DFT results

Task: estimate the B3LYP-D4/C-PCM with no outer waters result for the WO2(C2HO4)(C2O4)(OH)²⁻ ion in water solution (distorted octahedral, singlet, ligand bound by 3 carboxyl O, protonated at carboxyl O; ligand, in any protonation state: oxalate).
Answer: shortest bond length from W to the ligand's carboxyl O 2.080 Å, longest bond length from W to the ligand's carboxyl O 2.299 Å, shortest bond length from W to oxo 1.736 Å, longest bond length from W to oxo 1.746 Å and bond length from W to hydroxide 1.905 Å